{"formula": "Na2SmBiSe4", "sg": "P2/m", "xc": "HSE06", "remark": "4f levels left out", "computed fundamental gap including spin–orbit effects [eV]": 1.78, "computed direct band gap with SOC [eV]": 1.99}
{"formula": "BaPdAsO6", "sg": "P312", "xc": "HSE06", "magnitude of the largest Pd magnetic moment within atomic spheres [μ_B]": 0.26, "magnitude of the largest O magnetic moment within atomic spheres [μ_B]": 0.22}
{"formula": "ZrSi2(010) (Cmcm) on top of ScTaO4(110) (P2/c)", "xc": "r2SCAN+rVV10", "interface dipole (ID) [eV]": 1.27}
{"formula": "CaAuZn2Ga", "sg": "Imm2", "xc": "r²SCAN", "EFG Vzz (Au) [×10²¹ V/m²]": -10.5, "η of the EFG at Au": 0.71}
{"formula": "SrVCoAs2", "sg": "I-4m2", "xc": "r2SCAN + SOC", "As orbital moment for magnetization along the c axis [μ_B]": 0.002, "m_orb(As) for M ∥ a [μ_B]": 0.002}
{"formula": "La5GaGe2", "sg": "I4/mcm", "xc": "r²SCAN", "lanthanum 5d density of states at the Fermi energy per eV per lanthanum atom": 0.92, "lanthanum 4f density of states at the Fermi energy per eV per lanthanum atom": 0.077, "gallium 4s density of states at the Fermi energy per eV per gallium atom": 0.011, "gallium 4p density of states at the Fermi energy per eV per gallium atom": 0.30, "germanium 4s density of states at the Fermi energy per eV per germanium atom": 0.017, "germanium 4p density of states at the Fermi energy per eV per germanium atom": 0.13}
{"formula": "rhombohedral LAO", "case": "defect pair of Sr at the La position and an Al vacancy", "xc": "PBE0", "remark": "the host may rearrange around Sr_La–v_Al(0); a level of Sr_La–v_Al may be missing", "transition level ε(0/4-) measured from the VBM [eV]": 1.74}
{"formula": "Fe2OsCl8", "sg": "P-1", "xc": "r2SCAN+U+rVV10", "shortest Os–Cl bond length [angstrom]": 2.30, "shortest Fe–Cl bond length [angstrom]": 2.33}